| Crystal | Symmetry | Method | Resistivity at 300 K [μΩ cm] |
|---|---|---|---|
| Ti3MoC3 | Cmcm | r²SCAN | 39.8 |
| Sc3SiSe2 | C2/m | r²SCAN | 19.7 |
| Hf2O | P-31m | r²SCAN | 35.2 |
| trigonal Hf₆CN | P-31c | r²SCAN | 138.5 |
| orthorhombic CaNi₂CuZn₂ | Cmmm | r²SCAN | 11.0 |
| SrPt3Si | P4mm | r²SCAN | 9.5 |
| NaSrCaAu2 | P42/mnm | r²SCAN | 26.9 |
| hexagonal Hf₃Ti₂GeB₈ | P-6m2 | r²SCAN | 16.4 |